Relaxed structures from a DFT study of the reaction Si2H6* → SiH3SiH2* + H* on Si-terminated tetragonal WSi2(112) precovered with 16.9 F per nm²

They can include metastable forms and reference structures, such as a clean host or a free molecule. Learned potentials proposed many of the starting structures, and made any amorphous part.

A slab (F21Si60W24), relaxed in rev-vdW-DF2 with the first 48 atoms held:
105
Lattice="12.8777 0 0 -3.2607 9.6582 0 0 0 27.5" pbc="T T F"
Si 3.079 3.092 6
Si 9.518 3.092 6
Si -0.154 6.311 6
Si 6.285 6.311 6
Si 3.051 9.531 6
Si 9.49 9.531 6
Si 5.51 2.3 6.67
Si 11.949 2.3 6.67
Si 2.276 5.519 6.67
Si 8.715 5.519 6.67
Si -0.957 8.739 6.67
Si 5.482 8.739 6.67
W 1.479 1.485 7.322
W 7.918 1.485 7.322
W 4.685 4.705 7.322
W 11.124 4.705 7.322
W 1.451 7.924 7.322
W 7.89 7.924 7.322
Si 3.887 0.671 7.973
Si 10.326 0.671 7.973
Si 0.654 3.89 7.973
Si 7.093 3.89 7.973
Si 3.86 7.109 7.973
Si 10.299 7.109 7.973
Si 3.085 3.098 8.643
Si 9.524 3.098 8.643
Si -0.148 6.317 8.643
Si 6.29 6.317 8.643
Si 3.057 9.537 8.643
Si 9.496 9.537 8.643
W 5.493 2.283 9.294
W 11.932 2.283 9.294
W 2.26 5.503 9.294
W 8.699 5.503 9.294
W -0.973 8.722 9.294
W 5.465 8.722 9.294
Si 1.462 1.468 9.946
Si 7.901 1.468 9.946
Si 4.668 4.688 9.946
Si 11.107 4.688 9.946
Si 1.435 7.907 9.946
Si 7.874 7.907 9.946
Si 3.893 0.676 10.616
Si 10.332 0.676 10.616
Si 0.66 3.896 10.616
Si 7.099 3.896 10.616
Si 3.866 7.115 10.616
Si 10.304 7.115 10.616
W 9.495 3.088 11.248
W -0.172 6.289 11.246
W 9.475 9.513 11.243
W 3.053 3.06 11.253
W 6.271 6.294 11.269
W 3.028 9.513 11.262
Si 11.858 2.302 11.862
Si 5.451 2.238 12.032
Si 2.224 5.455 12.022
Si 8.666 5.49 12.031
Si -0.99 8.651 12.02
Si 5.457 8.69 12.019
Si 1.473 1.4 12.495
Si 7.892 1.479 12.485
Si 4.651 4.671 12.475
Si 11.104 4.712 12.476
Si 1.434 7.9 12.479
Si 7.917 7.957 12.55
W 10.318 0.728 13.136
W 0.65 3.885 13.246
W 7.116 3.922 13.223
W 3.901 7.144 13.222
W 10.34 7.115 13.241
W 3.885 0.695 13.257
Si -0.532 1.907 14.209
Si 9.197 9.228 14.22
Si 9.057 2.523 14.3
Si 5.735 5.713 14.274
Si 2.534 8.924 14.3
Si 2.412 2.402 14.463
Si -0.752 5.528 14.465
F 2.848 6.205 15.04
F 6.145 9.549 15.023
Si 5.229 1.656 15.09
F 6.068 3.074 15.08
F 9.905 4.021 15.138
Si 1.926 4.833 15.108
Si 8.405 4.916 15.071
F 9.198 6.368 15.082
Si -1.226 8.032 15.114
Si 5.286 8.133 15.057
F -0.336 9.423 15.094
F 6.713 0.75 15.179
F 0.225 7.07 15.2
F 6.749 7.247 15.204
F 3.356 3.813 15.327
F 8.664 2.135 15.834
F 5.303 5.379 15.808
F 2.099 8.543 15.821
F 8.784 8.993 15.787
F 1.911 1.902 15.927
F -1.144 5.252 16.011
F 4.762 1.62 16.605
F 7.964 4.843 16.59
F 1.494 4.888 16.633
F -1.667 8.011 16.634
F 4.787 8.154 16.561
